Computed values

Sb2Te (space group P-3m1) / r2SCAN+rVV10 / crystal density: 6.84 g/cc / energy relative to the most stable decomposition products: 102 meV per atom / cohesive energy per atom: 2.67 eV atom⁻¹ / electronic density of states at the Fermi level N(EF): 0.58 per eV per atom
orthorhombic CaCl2 (space group Pnnm) / r2SCAN+rVV10 / crystal density: 2.24 g/cc / energy relative to the most stable decomposition products: 10 meV per atom / cohesive energy per atom: 4.41 eV atom⁻¹; vs lab value: density = 2.15 g/cm³ (given as specific gravity), cohesive energy = 1217.4 kJ/mol (298.15 K, enthalpy of atomisation at 298 K)
SmCo2Ge2 (space group I4/mmm) / r²SCAN / crystal density: 8.44 g/cc / energy relative to the most stable decomposition products: -47 meV per atom / electronic density of states at the Fermi level N(EF): 0.53 per eV per atom
Tl4Ta2S11 (space group P-1) / r2SCAN+rVV10 / crystal density: 5.88 g/cc / energy relative to the most stable decomposition products: -12 meV per atom / cohesive energy per atom: 4.19 eV atom⁻¹
KGa3Sn (space group I4mm) / r²SCAN / crystal density: 5.06 g/cc / cohesive energy per atom: 2.72 eV atom⁻¹ / electronic density of states at the Fermi level N(EF): 0.211 per eV per atom
WN2H (space group P3m1) / r²SCAN / crystal density: 8.87 g/cc / cohesive energy per atom: 5.31 eV atom⁻¹ / electronic density of states at the Fermi level N(EF): 0.48 per eV per atom
NiPdSb2 (space group P-3m1) / r2SCAN+rVV10 / crystal density: 9.12 g/cc / cohesive energy per atom: 4.09 eV atom⁻¹ / electronic density of states at the Fermi level N(EF): 0.389 per eV per atom
Li2FeO3 (space group C2/m) / r2SCAN+U / crystal density: 3.91 g/cc / energy relative to the most stable decomposition products: 36 meV per atom / electronic density of states at the Fermi level N(EF): 0.10 per eV per atom
Ga(NH2)F2 (space group Cmc21) / r2SCAN+rVV10 / crystal density: 3.48 g/cc / energy relative to the most stable decomposition products: 26 meV per atom / cohesive energy per atom: 3.98 eV atom⁻¹
KAlF4 (space group Pnma) / r²SCAN / crystal density: 2.65 g/cc / energy relative to the most stable decomposition products: 11 meV per atom / cohesive energy per atom: 4.97 eV atom⁻¹
Pb2CdAuO6 (space group Cmmm) / PBEsol / crystal density: 9.41 g/cc / electronic density of states at the Fermi level N(EF): 0.15 per eV per atom
Zr2TcOs (space group P4/mmm) / r²SCAN / crystal density: 11.14 g/cc / cohesive energy per atom: 6.97 eV atom⁻¹ / electronic density of states at the Fermi level N(EF): 0.544 per eV per atom
CaCuSbF (space group P4/nmm) / r2SCAN+rVV10 / crystal density: 5.52 g/cc / energy relative to the most stable decomposition products: 45 meV per atom / cohesive energy per atom: 4.36 eV atom⁻¹ / electronic density of states at the Fermi level N(EF): 0.19 per eV per atom
rock-salt SnAs (space group Fm-3m) / r²SCAN / crystal density: 6.76 g/cc / electronic density of states at the Fermi level N(EF): 0.31 per eV per atom
OsRhAs2 (space group P21/m) / r²SCAN / crystal density: 11.72 g/cc / energy relative to the most stable decomposition products: 203 meV per atom / cohesive energy per atom: 5.05 eV atom⁻¹ / electronic density of states at the Fermi level N(EF): 0.27 per eV per atom
Li2AlSi (space group F-43m) / r²SCAN / crystal density: 1.92 g/cc / cohesive energy per atom: 2.90 eV atom⁻¹ / electronic density of states at the Fermi level N(EF): 0.571 per eV per atom
RbLaS2 (space group R-3m) / r²SCAN / crystal density: 3.88 g/cc / energy relative to the most stable decomposition products: -156 meV per atom / cohesive energy per atom: 4.83 eV atom⁻¹
Li2IrGe (space group F-43m) / r²SCAN / crystal density: 8.94 g/cc / cohesive energy per atom: 4.00 eV atom⁻¹ / electronic density of states at the Fermi level N(EF): 0.33 per eV per atom
WRu2B5 (space group P-3m1) / r²SCAN / crystal density: 9.70 g/cc / energy relative to the most stable decomposition products: 24 meV per atom / cohesive energy per atom: 6.78 eV atom⁻¹ / electronic density of states at the Fermi level N(EF): 0.30 per eV per atom
AgFeSe2 (space group Pmc21) / r2SCAN+rVV10 / crystal density: 5.67 g/cc / cohesive energy per atom: 3.65 eV atom⁻¹
LuOs2Ge2 (space group I4/mmm) / r²SCAN / crystal density: 13.38 g/cc / energy relative to the most stable decomposition products: 76 meV per atom / cohesive energy per atom: 6.03 eV atom⁻¹ / electronic density of states at the Fermi level N(EF): 0.56 per eV per atom
Li2TlBO3 (space group Pmmn) / r²SCAN / crystal density: 5.97 g/cc / energy relative to the most stable decomposition products: 97 meV per atom / cohesive energy per atom: 4.85 eV atom⁻¹
BaGeN2 (space group Cmce) / r²SCAN / crystal density: 5.96 g/cc / energy relative to the most stable decomposition products: -88 meV per atom / cohesive energy per atom: 4.56 eV atom⁻¹
Li2CuH2 (space group I4/mmm) / r²SCAN / crystal density: 3.01 g/cc / energy relative to the most stable decomposition products: 162 meV per atom / cohesive energy per atom: 2.56 eV atom⁻¹ / electronic density of states at the Fermi level N(EF): 0.13 per eV per atom
LaBiCu2S4 (space group Pm) / r²SCAN / crystal density: 5.65 g/cc / energy relative to the most stable decomposition products: 61 meV per atom / cohesive energy per atom: 4.19 eV atom⁻¹
Ta2WOs (space group P4/mmm) / r²SCAN / crystal density: 18.66 g/cc / energy relative to the most stable decomposition products: 28 meV per atom / cohesive energy per atom: 8.32 eV atom⁻¹ / electronic density of states at the Fermi level N(EF): 0.30 per eV per atom
LaRh2Ga2 (space group P4/nmm) / r2SCAN+rVV10 / crystal density: 8.64 g/cc / energy relative to the most stable decomposition products: 14 meV per atom / cohesive energy per atom: 5.27 eV atom⁻¹ / electronic density of states at the Fermi level N(EF): 0.46 per eV per atom
CaIn (space group Pm-3m) / r²SCAN / crystal density: 4.55 g/cc / energy relative to the most stable decomposition products: 7 meV per atom / cohesive energy per atom: 2.82 eV atom⁻¹ / electronic density of states at the Fermi level N(EF): 0.43 per eV per atom
LiRaF3 (space group Pm-3m) / r²SCAN / crystal density: 7.12 g/cc / cohesive energy per atom: 4.87 eV atom⁻¹
Sr2BiTaO6 (space group P21) / r²SCAN / crystal density: 7.35 g/cc / energy relative to the most stable decomposition products: 51 meV per atom / cohesive energy per atom: 5.84 eV atom⁻¹
NaAsP2S6 (space group R3) / r²SCAN / crystal density: 2.52 g/cc / cohesive energy per atom: 3.29 eV atom⁻¹
La2Ir3Si (space group R-3m) / r²SCAN / crystal density: 13.06 g/cc / cohesive energy per atom: 6.52 eV atom⁻¹ / electronic density of states at the Fermi level N(EF): 0.543 per eV per atom